Task: estimate the HSE06 result for a Sb-for-N substitution in β-Si₃N₄ [P6₃/m] (charge +1, spin 1/2, on the N site with 3 Si at a mean 1.74 Å, about Cs symmetry, nucleus: N with 3 Si at 1.68 to 1.73 Å, 3.57 Å from the atom with the most spin) (remark: this charge is never the stable one).
Answer: spin-up minus spin-down p occupation in the atom's PAW sphere 0.011 electrons

Task: estimate the HSE06 result for a Sb-for-Ga substitution in GaN (charge +1, spin 1/2, about C3v symmetry, nucleus: N with 3 Ga at 1.97 Å and 1 Sb at 2.07 Å, 3.44 Å from the atom with the most spin, mean of 3 alike).
Answer: spin-up minus spin-down p occupation in the atom's PAW sphere 0.093 electrons